Calculated properties

Crystal	Case	Functional	Remark	Initial-state chemical shift of the Ga 1s binding energy from its mean in the defect-free film [eV]	Initial-state Ga 1s core-level binding energy shift relative to the same atom in the defect-free structure [eV]
a-In–Ga–Zn–O with cation ratio In:Ga:Zn = 1:3:2	Ga atom (bonded to 5 O; 3.97 Å from the defect) at interstitial H (charge +1; as a hydroxyl; nearest metals Zn at 2.4 Å, Zn at 2.5 Å, Ga at 2.6 Å, Zn at 2.7 Å and In at 2.7 Å)	r2SCAN meta-GGA	not checked against measurements; a learned potential made the glass; without the cell's charged background, about 0.2 eV higher per unit of positive charge; with the core hole its sign may differ	0.11	0.01
amorphous InGaZnO4	Ga atom (bonded to 5 O and 1 H; to 5 O without the defect; 1.95 Å from the defect) at an O vacancy holding one H (charge -1; as H on metal; the missing O was bonded to 2 Ga and 2 Zn; nearest metals Zn at 2.0 Å, Ga at 2.0 Å, Zn at 2.0 Å, Ga at 2.4 Å and Zn at 3.3 Å)	r2SCAN meta-GGA	not checked against measurements; a learned potential made the glass; metals trap two of the electrons, and in HSE06 such forms are almost never as stable as charge +1; without the cell's charged background, about 0.2 eV higher per unit of positive charge; with the core hole its sign may differ	-0.02	-0.15
amorphous gallium zinc oxide with an atomic Ga:Zn ratio of 5:1	Ga atom (bonded to 4 O; 3.14 Å from the defect) at interstitial H (charge -1; as H on metal; nearest metals Ga at 1.6 Å, Ga at 2.1 Å, Ga at 3.0 Å, Ga at 3.1 Å and Zn at 3.3 Å)	r2SCAN meta-GGA	not checked against measurements; a learned potential made the glass; usually not the lowest form at this charge; includes a lasting rearrangement of the glass; without the cell's charged background, about 0.2 eV higher per unit of positive charge; with the core hole its sign may differ	-0.11	-0.04
amorphous In-Ga oxide (In:Ga = 1:2)	Ga atom (neighbours O at 1.79, 1.80, 1.93 and 1.96 Å; nearest metal Ga at 3.05 Å; 2.15 Å from the defect) at an O vacancy (charge +2; the missing O was bonded to 1 In and 2 Ga; nearest metals In at 1.9 Å, Ga at 2.0 Å, Ga at 2.1 Å, In at 3.3 Å and In at 3.4 Å)	r2SCAN meta-GGA	not checked against measurements; a learned potential made the glass; includes a lasting rearrangement of the glass; without the cell's charged background, about 0.2 eV higher per unit of positive charge; with the core hole its sign may differ	0.33	0.71
a-In–Ga–Zn–O with cation ratio In:Ga:Zn = 1:3:6	Ga atom (bonded to 5 O; 3.16 Å from the defect) at interstitial H (charge -1; as a hydroxyl; nearest metals Ga at 2.4 Å, Zn at 2.5 Å, Zn at 2.6 Å, Zn at 2.7 Å and Ga at 2.9 Å)	r2SCAN meta-GGA	not checked against measurements; a learned potential made the glass; metals trap two of the electrons, and in HSE06 such forms are almost never as stable as charge +1; includes a lasting rearrangement of the glass; without the cell's charged background, about 0.2 eV higher per unit of positive charge; with the core hole its sign may differ	0.37	-0.14
amorphous indium gallium oxide with an atomic In:Ga ratio of 1:5	Ga atom (neighbours O at 1.92, 1.98, 1.99 and 2.02 Å; H at 1.61 Å; nearest metal Ga at 2.90 Å; 1.61 Å from the defect) at an O vacancy holding one H (charge -1; as H on metal; the missing O was bonded to 3 Ga; nearest metals Ga at 1.9 Å, Ga at 2.0 Å, Ga at 2.6 Å, Ga at 3.2 Å and Ga at 3.4 Å)	r2SCAN meta-GGA	not checked against measurements; a learned potential made the glass; metals trap two of the electrons, and in HSE06 such forms are almost never as stable as charge +1; without the cell's charged background, about 0.2 eV higher per unit of positive charge; with the core hole its sign may differ	-0.14	-0.08
amorphous Ga2O3	Ga atom (bonded to 5 O; 3.51 Å from the defect) at an O vacancy (charge +2; the missing O was bonded to 3 Ga; nearest metals Ga at 2.4 Å, Ga at 2.5 Å, Ga at 2.6 Å, Ga at 3.5 Å and Ga at 3.5 Å)	r2SCAN meta-GGA	not checked against measurements; a learned potential made the glass; includes a lasting rearrangement of the glass; without the cell's charged background, about 0.2 eV higher per unit of positive charge; with the core hole its sign may differ	0.04	0.15
a-In–Ga–Zn–O with cation ratio In:Ga:Zn = 2:1:2	Ga atom (bonded to 4 O and 1 H; to 4 O without the defect; 2.12 Å from the defect) at interstitial H (charge -1; as H on metal; nearest metals Ga at 1.6 Å, Ga at 2.1 Å, Zn at 2.9 Å, Ga at 3.2 Å and Ga at 3.2 Å)	r2SCAN meta-GGA	not checked against measurements; a learned potential made the glass; usually not the lowest form at this charge; without the cell's charged background, about 0.2 eV higher per unit of positive charge; with the core hole its sign may differ	0.28	0.16